{"compound": "2L GaS (parallel, AbbA BccB → AbbA CaaC midpoint)", "system": "out-of-plane pressure of 2 GPa, stacking labeled bottom to top, anions in uppercase", "method": "DFT-LDA", "remark": "not checked against measurements", "ΔE/ΔH relative to the AbbA BccB stacking [meV per unit cell]": 30.02, "vertical separation between the closest atomic planes of neighboring layers [angstrom]": 2.874}